Computed values

When β-Ge3N4 in P63/m (started as P63) is calculated with optB86b-vdW (remark: doubtful: it includes the strain energy of another functional's geometry), the energy relative to the I-43d structure is -30.50 meV/atom.
We ran rVV10 on CoPbH3 in Cmcm (-1.2% biaxial strain in the (010) plane) and found that its volume is 11.6 Å³/atom.
When ordered Si0.5Ge0.5 in Pmna, orthorhombic (biaxially strained by -1% in the (001) plane) is calculated with GFN1-xTB (tight binding), the calculated band gap is 0.19 eV. Experimentally, Si0.5Ge0.5 (alloy, amorphous) has an optical gap of 1.45 eV (film, hydrogenated a-Si,Ge:H, about 50 at.% Ge, glow discharge, Tauc plot).
When ZrO2 in Pca21 (-3% biaxial strain in the (001) plane, other dimensions held) is calculated with GGA-PBEsol, the energy relative to the unstrained cell is 37.33 meV/atom and the mean in-plane stress, positive in tension is -18.44 GPa.
We ran GGA-PBE on VFeCoGe in F-43m, cubic (-1.5% axial strain in the [111] direction) and found that its lattice constant a is 5.749 Å, its density is 8.335 g/cm³, its mean distance to the nearest neighbour is 2.449 Å, its shortest distance from Ge to its first shell of neighbours is 2.455 Å, its longest distance from Ge to its first shell of neighbours is 2.501 Å and its mean transverse strain is 0.428 %.
When MgPb3 in Pm-3m is calculated with MACE-MPA-0 (machine-learned potential), the shear modulus (Hill average) is 9.95 GPa, the Young's modulus (Hill average) is 27.56 GPa, the elastic constant C11 is 49.11 GPa, the elastic constant C12 is 35.66 GPa, the elastic constant C44 is 12.93 GPa and the Poisson's ratio (Hill average) is 0.386.
When body-centered tetragonal Sn in I4/mmm, tetragonal (biaxially strained by -2.4% in the (110) plane) is calculated with GFN1-xTB (tight binding) (remark: doubtful: it relaxed to a cell whose proportions differ from the given one's by over 8%), the energy relative to the unstrained cell is 14.57 meV/atom and the mean in-plane stress, positive in tension is -4.166 GPa.
When Fe4PtNi3 in Cmmm, orthorhombic (+1% axial strain in the [010] direction) is calculated with EAM (force field), the volume is 11.5 Å³/atom.